Computed values

| Compound | Symmetry | Theory | ΔE<sub>mix</sub> vs. Pmc21 GaAlAs<sub>2</sub> and Pmc21 GaAlP<sub>2</sub> [meV/atom] |
|---|---|---|---|
| ordered Ga<sub>0.5</sub>Al<sub>0.5</sub>As<sub>0.5</sub>P<sub>0.5</sub> | #26 | MACE-MPA-0 (machine-learned potential) | 3.533 |